Computed values

Crystal; Space group; System; Functional; Ionization potential [eV]
orthorhombic Ag3VSe2S2; Cmm2, orthorhombic; (201) surface, terminated by 3 Ag over Se, from the bulk band edges; HSE06 hybrid DFT; 6.51
monoclinic ammonium heptafluoroprotactinate; P2_1/c, monoclinic; (001) surface, terminated by half a plane of H over H, from the bulk band edges; r2SCAN+rVV10; 7.95
orthorhombic La3NbO7; Pnma, orthorhombic; (110) surface, terminated by half a plane of O over O, O, 2 O, 2 O, 2 La, La2Nb2, 2 La, 2 O, 2 O, O, O, 2 O and O, from the bulk band edges; r2SCAN meta-GGA; 6.15
orthorhombic Cd2ZnSe3; Imm2, orthorhombic; (100) surface, terminated by Cd2ZnSe3 over Cd2ZnSe3, from the bulk band edges; r2SCAN+rVV10; 5.93